rev-vdW-DF2 predicts that the decomposition of surface-bound AlHCl₂ to surface-bound AlCl₂ and hydrogen adatom on Mo(110) (remark: this method missed its lab check) has an activation barrier relative to the adsorbed reactant of 0.11 eV and an E_TS − E(gas-phase reactant) of -2.49 eV.
harmonic transition-state theory on optB88-vdW//rev-vdW-DF2 predicts that C5H7O2* (acac) → CH₃C(O)CHC(CH₂)O* + H* on mixed Al/Co-terminated CoAl(110) (acac: acetylacetonate) (remark: the same calculation in rev-vdW-DF2 missed its lab check on barriers) has a log10 of the forward rate coefficient in s⁻¹ at 200 °C of 7.5, a log10 of the forward rate coefficient in s⁻¹ at 300 °C of 8.4, a log10 of the forward rate coefficient in s⁻¹ at 400 °C of 9.1 and a log10(k_rev/s⁻¹) at 300 °C, per site at unit coverages of 4.7.
CCSD(T)//PBE0-D3(BJ) gives the gas-phase reaction Ba(dmap)2 → Ba(dmap) + dmap (dmap: 1-dimethylamino-2-propoxo) (remark: not checked against measurements) an enthalpy of bond dissociation at 298 K of 441.6 kJ/mol.
LC-ωPBE-D3(BJ)/SMD//B3LYP-D4 predicts that the aqueous cleavage of the Si-O bond of Si(OH)2-O in the ring Si(OH)2O(SiH2O) (a cluster model of strained SiO2) by HF with H3O⁺ (3 extra explicit H2O, [preassociated etchant] = 1 M, associative mechanism) (remark: this method missed its lab check) has a Gibbs free energy of association of the separated reactants into the reactant complex at 25 °C of 30.9 kJ/mol, a free energy of TS1 with respect to the isolated reactants at 25 °C (Si–F formation with 2 H transfers) of 38.6 kJ/mol, a Gibbs free energy of the intermediate (adduct) relative to the separated reactants at 25 °C of -10.4 kJ/mol and a relative Gibbs energy of the post-reaction complex (25 °C, separated reactants as zero) of -90.8 kJ/mol.
hybrid DFT (HSE06) gives an As dangling bond (backed by one As, one Ga and one In) with added F near the interface of Al2O3 on As-terminated In0.5Ga0.5As(001) (In₀.₅Ga₀.₅As side of interface 2 with Al₂O₃ (lower In₀.₅Ga₀.₅As(001) face, As-terminated), distance 1.3 Å) (remark: one site in one model; the site was built around H, so may be tight; a lower structure may be missing; the passivant doesn't stay bonded at the defect; the defect moves or rebonds away from this site; not checked against measurements) a binding energy (positive if bound) relative to interstitial F 8.6 Å into the In0.5Ga0.5As (Fermi level at the VBM of In0.5Ga0.5As) of 1.26 eV, a binding energy (positive if bound) relative to interstitial F 8.6 Å into the In0.5Ga0.5As (Fermi level at mid-gap of In0.5Ga0.5As) of 1.13 eV and a binding energy (positive if bound) relative to interstitial F 8.6 Å into the In0.5Ga0.5As (Fermi level at the CBM of In0.5Ga0.5As) of 1.12 eV.
transition-state theory on rev-vdW-DF2//r2SCAN+rVV10 predicts that tricarbonyl(trimethylenemethane)ruthenium adsorbed on a full inhibitor layer of trimethoxy(propyl)silane (bound by Si(nPr)(OMe)3 → SiC6H15O3* + ½ H2; 1.9 per nm²) on bare Ru(0001) (1.57 nm² cell, gas at 10 Pa) (remark: not checked against measurements; with estimated vibrations) has a log10 θ_eq of the intact molecule at 250 °C, neglecting reactions of -10.5.
r2SCAN on HSE06 geometries predicts that C on O's site in α-Al2O3 (space group R-3c) (charge +1, spin 1/2, about C1 symmetry, nucleus: O with 4 Al at 1.84 to 2.17 Å, 2.51 Å from the atom with the most spin) (remark: this charge is never the stable one) has a ¹⁷O quadrupolar coupling constant C_Q of 2.04 MHz and a net spin within the atom's Voronoi cell of 0.061 electrons.
r2SCAN+rVV10 predicts that the reaction Si-H* + SiMe3(NMe2) → Si-NMe2* + SiHMe3 (SiMe3(NMe2) = (dimethylamino)trimethylsilane) on H-terminated Si₀.₅Ge₀.₅(100)-(2×1) (one H per dimer atom) (1.22 nm² supercell) (remark: one random arrangement of the alloy) has a d_TS(Si–N) of the bond formed in the reaction of 1.91 Å, a d_TS(Si–H) of the bond formed in the reaction of 1.76 Å, a d_TS(Si–H) of the bond cleaved in the reaction of 1.71 Å and a lower limit of the transition-state imaginary frequency of 93 cm^-1.